First-principles data

crystal, space group, theory, result
triclinic Cd2CP2O6Cl2·5H2O, "P-1, triclinic", r2SCAN+rVV10, effective mass of electrons at an angle of 5° to the crystallographic c axis 0.82 mₑ; effective electron mass at 2° to the b* axis 0.89 mₑ; electron effective mass m_e* at 4° from a 1.3 mₑ
orthorhombic Mg2GeO4, "Pnma, orthorhombic", DFT (r2SCAN), m_e*[001] 0.37 mₑ; m_e*[010] 0.41 mₑ; effective electron mass in the a direction 0.44 mₑ
monoclinic C4H10Cl2S2Zn, "P21/c, monoclinic", r2SCAN+rVV10, m_e*[010] 2.8 mₑ; effective mass of electrons at an angle of 8° to the crystallographic c axis 3.3 mₑ; electron effective mass at 8° from the normal to the bc plane 4.9 mₑ
tetragonal RbMg4Bi2Sb, "P4/mmm, tetragonal", r2SCAN+rVV10, electron effective mass in the ab plane 0.32 mₑ; m_e*[001] 0.61 mₑ
monoclinic CsRbGeSe2S, "C2/m, monoclinic", r2SCAN+rVV10, electron effective mass at 19° from the normal to the bc plane 0.99 mₑ; m_e*[010] 1.5 mₑ; effective mass of electrons at an angle of 19° to the crystallographic c axis 2.4 mₑ
monoclinic Li2Mn3GaO8, "C2/m, monoclinic", r2SCAN+U, electron effective mass at 21° from the normal to the ab plane 1.4 mₑ; m_e*[010] 1.7 mₑ; m_e* along [10−1] 4.4 mₑ
trigonal Mg4CdSe5, "P3m1, trigonal", r2SCAN+rVV10, electron effective mass in the ab plane 0.20 mₑ; m_e*[001] 2.0 mₑ
CdZnSe2, P3m1, r2SCAN+rVV10, electron effective mass in the ab plane 0.12 mₑ; m_e*[001] 0.12 mₑ
rhombohedral Gd6IrO12, "R-3, rhombohedral", DFT (r2SCAN), electron effective mass in the ab plane 34 mₑ; m_e*[001] 18 mₑ
triclinic TlSrFe2Br8, "P1, triclinic", r2SCAN+U+rVV10, electron effective mass along an axis tilted 3 degrees from [1−10] 28 mₑ; electron effective mass along an axis tilted 2 degrees from [110] 40 mₑ
monoclinic Ag2PbGeF8, "P2/m, monoclinic", DFT (r2SCAN), electron effective mass at 3° from the normal to the bc plane 0.63 mₑ; effective mass of electrons at an angle of 3° to the crystallographic c axis 0.88 mₑ; m_e*[010] 1.4 mₑ
orthorhombic RbAuPuS3, "Cmcm, orthorhombic", r2SCAN+rVV10, effective electron mass in the a direction 2.6 mₑ; m_e*[001] 9.2 mₑ
orthorhombic BaTbAgTe3, "Cmcm, orthorhombic", r2SCAN+rVV10, effective electron mass in the a direction 0.31 mₑ; m_e*[010] 0.94 mₑ; m_e*[001] 0.96 mₑ
monoclinic Hg3O2Cl2, "P21/c, monoclinic", DFT (r2SCAN), electron effective mass m_e* at 7° from a 0.21 mₑ; m_e*[010] 0.29 mₑ; electron effective mass at 7° from the normal to the ab plane 0.38 mₑ
orthorhombic BaSrYBiO6, "P222, orthorhombic", DFT (r2SCAN), m_e*[001] 0.57 mₑ; m_e*[010] 0.59 mₑ; effective electron mass in the a direction 0.60 mₑ
monoclinic Sr2CaPbS4, "P2/m, monoclinic", r2SCAN+rVV10, m_e*[010] 0.37 mₑ; m_e* along [101] 0.40 mₑ; electron effective mass along an axis tilted 2 degrees from [10−1] 1.1 mₑ
orthorhombic K2AgCuCl4, "Imma, orthorhombic", r2SCAN+rVV10, m_e*[001] 0.33 mₑ; m_e*[010] 0.58 mₑ; effective electron mass in the a direction 0.58 mₑ
Cs3PbPu2O9, Cm, DFT (r2SCAN), m_e*[010] 4.0 mₑ; effective mass of electrons at an angle of 3° to the crystallographic c axis 7.5 mₑ
orthorhombic C6H6N4NiS2, "P212121, orthorhombic", r2SCAN+rVV10, m_e*[001] 24 mₑ; effective electron mass in the a direction 35 mₑ
orthorhombic Tl2AgBrCl3, "Amm2, orthorhombic", r2SCAN+rVV10, m_e*[010] 2.2 mₑ; m_e*[001] 4.3 mₑ
monoclinic CsTm(SeO3)Cl2, "P21/c, monoclinic", DFT (r2SCAN), m_e*[010] 3.0 mₑ; effective electron mass in the a direction 4.3 mₑ
orthorhombic K3LiSi4, "Pnma, orthorhombic", DFT (r2SCAN), m_e*[010] 0.71 mₑ; m_e*[001] 0.77 mₑ; effective electron mass in the a direction 1.3 mₑ
trigonal RaMnPoO6, "P312, trigonal", DFT (r2SCAN), electron effective mass in the ab plane 0.82 mₑ; m_e*[001] 1.6 mₑ
MnCr3(PO4)6, P1, r2SCAN+U, electron effective mass along an axis tilted 12 degrees from [1−1−1] 3.1 mₑ; electron effective mass along an axis tilted 8 degrees from [01−1] 8.0 mₑ; electron effective mass along an axis tilted 11 degrees from [111] 8.7 mₑ
monoclinic MgSnAsP, "Cc, monoclinic", r2SCAN+rVV10, effective mass of electrons at an angle of 5° to the crystallographic c axis 0.13 mₑ; m_e*[010] 0.14 mₑ; electron effective mass at 5° from the normal to the bc plane 0.15 mₑ
monoclinic Na2MgZrSe4, "P2/m, monoclinic", DFT (r2SCAN), m_e*[010] 0.25 mₑ; m_e* along [101] 0.95 mₑ; electron effective mass along an axis tilted 3 degrees from [10−1] 11 mₑ
trigonal AcNiTcO6, "P312, trigonal", r2SCAN+U, electron effective mass in the ab plane 0.73 mₑ; m_e*[001] 1.2 mₑ
monoclinic RbCO2N5, "Cc, monoclinic", DFT (r2SCAN), m_e*[001] 6.5 mₑ
rhombohedral Li4Sm3DyTe8, "R-3m, rhombohedral", r2SCAN+rVV10, electron effective mass in the ab plane 0.40 mₑ; m_e*[001] 0.50 mₑ
tetragonal Cs2TlAg3Cl6, "P4/mmm, tetragonal", r2SCAN+rVV10, electron effective mass in the ab plane 0.40 mₑ; m_e*[001] 0.70 mₑ
orthorhombic Bi2MgO5, "Pbca, orthorhombic", DFT (r2SCAN), m_e*[001] 0.43 mₑ; effective electron mass in the a direction 0.47 mₑ; m_e*[010] 0.51 mₑ
NaCa2PuBr8, P2/m, r2SCAN+rVV10, electron effective mass along an axis tilted 4 degrees from [10−1] 14 mₑ; electron effective mass along an axis tilted 7 degrees from [101] 30 mₑ